{"compound": "polar o-phase (Pca21) HfO₂ (101) film with 8 layers of metal ions and vacuum on both sides", "system": "c-axis polarization, 3 H₂O added to each side of the slab, in-plane cell area 36 Å²", "method": "r2SCAN+rVV10", "remark": "not checked against measurements; it may have no barrier to the lower form; only metastable", "bond length averaged over cation layer 7 counting inward from the face toward which the polarization points [Å]": 2.128, "bond length averaged over cation layer 8 counting inward from the face toward which the polarization points [Å]": 2.124}